DFT results

## Mn2SeS in R-3m, element: Mn
PBEsol+U+V (U and V by linear response) results
highest PBEsol+U+V on-site magnetic moment: 4.43 Bohr magnetons